According to r2SCAN, monoclinic Na$_3$PaTi$_2$S$_6$ in C2/m, #12 has a mean Bader charge on sodium atoms of 0.86 e, a mean Bader charge on protactinium atoms of 2.23 e, a mean Bader charge on titanium atoms of 1.58 e and a mean Bader charge on sulfur atoms of -1.33 e.
According to r2SCAN, Ag6AuF12 in P-1 has a V/N of 15 Å3/atom.